Computed values

single Al adatom at an Ta-substituted B-type step of Al(111), with every second edge atom replaced by Ta by transition-state theory on r2SCAN+rVV10 (remark: this method missed its lab check on barriers; the added element's arrangement is assumed; the prefactor is assumed, and may be tenfold off) => hopping rate per path along the step edge, at its foot, at 25 °C 46000 s⁻¹, hopping rate per path along the step edge, at its foot, at 100 °C 1.7e+06 s⁻¹, hopping rate per path along the step edge, at its foot, at 250 °C 1e+08 s⁻¹, hopping rate per path along the step edge, at its foot, at 400 °C 9.8e+08 s⁻¹
isolated Co adatom at a close-packed step edge of Ta(110) by transition-state theory on RPBE with PBEsol's prefactor (remark: the same calculation in r2SCAN+rVV10 missed its lab check on barriers; functionals disagree on its spin) => hopping rate per path along the step edge, at its foot, at 25 °C 23000 s⁻¹, hopping rate per path along the step edge, at its foot, at 100 °C 980000 s⁻¹, hopping rate per path along the step edge, at its foot, at 250 °C 6.9e+07 s⁻¹, hopping rate per path along the step edge, at its foot, at 400 °C 7.3e+08 s⁻¹
isolated Zn adatom at a close-packed step edge of V(110) by transition-state theory on RPBE with PBEsol's prefactor (remark: the same calculation in r2SCAN+rVV10 missed its lab check on barriers; the program warned about an electronic state; only a scale, as the barrier is under 3 kT) => hopping rate per path along the step edge, at its foot, at 400 °C 1.7e+11 s⁻¹
single Ni adatom at a type-A step edge (square microfacet) of Cu(111) by transition-state theory on RPBE with r2SCAN+rVV10's prefactor (remark: the same calculation in r2SCAN+rVV10 missed its lab check on barriers) => hopping rate per path along the step edge, at its foot, at 25 °C 380000 s⁻¹, hopping rate per path along the step edge, at its foot, at 100 °C 9.8e+06 s⁻¹, hopping rate per path along the step edge, at its foot, at 250 °C 4.1e+08 s⁻¹, hopping rate per path along the step edge, at its foot, at 400 °C 3.2e+09 s⁻¹
single Nb adatom at a type-A step edge (square microfacet) of Re(0001) by transition-state theory on RPBE with r2SCAN+rVV10's prefactor (remark: the same calculation in r2SCAN+rVV10 missed its lab check on barriers) => hopping rate per path along the step edge, at its foot, at 25 °C 21000 s⁻¹, hopping rate per path along the step edge, at its foot, at 100 °C 960000 s⁻¹, hopping rate per path along the step edge, at its foot, at 250 °C 7.4e+07 s⁻¹, hopping rate per path along the step edge, at its foot, at 400 °C 8.3e+08 s⁻¹
a single Mn adatom at a close-packed step of Au(100) by transition-state theory on PBEsol with r2SCAN+rVV10's prefactor (remark: the same calculation in r2SCAN+rVV10 missed its lab check on barriers) => hopping rate per path along the step edge, at its foot, at 25 °C 790 s⁻¹, hopping rate per path along the step edge, at its foot, at 100 °C 71000 s⁻¹, hopping rate per path along the step edge, at its foot, at 250 °C 1.2e+07 s⁻¹, hopping rate per path along the step edge, at its foot, at 400 °C 2.1e+08 s⁻¹
single Au atom adsorbed at the B step edge (triangular microfacet) of Zr(0001) by transition-state theory on RPBE with PBEsol's prefactor (remark: the same calculation in r2SCAN+rVV10 missed its lab check on barriers; the program warned about an electronic state; the slab's magnetism may be an artefact) => hopping rate per path along the step edge, at its foot, at 25 °C 1.2e+07 s⁻¹, hopping rate per path along the step edge, at its foot, at 100 °C 1.1e+08 s⁻¹, hopping rate per path along the step edge, at its foot, at 250 °C 1.5e+09 s⁻¹, hopping rate per path along the step edge, at its foot, at 400 °C 6.4e+09 s⁻¹
single Pd adatom at a close-packed step of fcc Co(100) by transition-state theory on RPBE (remark: the same calculation in r2SCAN+rVV10 missed its lab check on barriers) => hopping rate per path along the step edge, at its foot, at 25 °C 4e+08 s⁻¹, hopping rate per path along the step edge, at its foot, at 100 °C 2.3e+09 s⁻¹, hopping rate per path along the step edge, at its foot, at 250 °C 1.7e+10 s⁻¹, hopping rate per path along the step edge, at its foot, at 400 °C 5.2e+10 s⁻¹
a single Al adatom at a B step (with a triangular microfacet) of Hf(0001) by transition-state theory on PBEsol (remark: the same calculation in r2SCAN+rVV10 missed its lab check on barriers) => hopping rate per path along the step edge, at its foot, at 25 °C 1.5e+06 s⁻¹, hopping rate per path along the step edge, at its foot, at 100 °C 3e+07 s⁻¹, hopping rate per path along the step edge, at its foot, at 250 °C 8.6e+08 s⁻¹, hopping rate per path along the step edge, at its foot, at 400 °C 5.6e+09 s⁻¹
single Cr adatom at a type-A step edge (square microfacet) of Pt(111) by transition-state theory on PBEsol (remark: the same calculation in r2SCAN+rVV10 missed its lab check on barriers) => hopping rate per path along the step edge, at its foot, at 25 °C 2.7 s⁻¹, hopping rate per path along the step edge, at its foot, at 100 °C 830 s⁻¹, hopping rate per path along the step edge, at its foot, at 250 °C 580000 s⁻¹, hopping rate per path along the step edge, at its foot, at 400 °C 2.2e+07 s⁻¹
a single Zn adatom at a close-packed step of Mo(110) by transition-state theory on PBEsol with r2SCAN+rVV10's prefactor (remark: the same calculation in r2SCAN+rVV10 missed its lab check on barriers) => hopping rate per path along the step edge, at its foot, at 25 °C 3.5e+06 s⁻¹, hopping rate per path along the step edge, at its foot, at 100 °C 5.3e+07 s⁻¹, hopping rate per path along the step edge, at its foot, at 250 °C 1.2e+09 s⁻¹, hopping rate per path along the step edge, at its foot, at 400 °C 6.5e+09 s⁻¹